First-principles data

At the DFT (PBE) level, VW₂N₃ (010) (space group No. 38) (4.3 Å thick film) shows an E_vac − E_F of 4.25 eV.
At the r²SCAN+D3(BJ) level, Sr₂Pb₃ (100) (space group No. 127) (8.4 Å thick film) shows an E_vac − E_F of 3.30 eV.
According to DFT (PBE), α-MoSi₂ (001) (space group No. 139) (11.8 Å thick film) has an E_vac − E_F of 4.47 eV. In the lab, MoSi2 (I4/mmm) shows a work function of 4.73 eV.
According to DFT (PBE), MoNi (001) (space group No. 129) (10.9 Å thick film) has an E_vac − E_F of 4.23 eV.